Formula  Symmetry  System  Theory  Remark  Lowest migration barrier over all orientations with uniaxial stress along [100] giving +1% strain [eV]
4H-CSi  P6_3mc  interstitial Cr (Cr_i) diffusion, path: the lowest for long-range travel within one plane, charge +1  r²SCAN  a change of spin could lower the barrier; the supercell may bias an open shell's anisotropy; a doubtful electronic state; it may have changed its form; not checked against measurements  3.234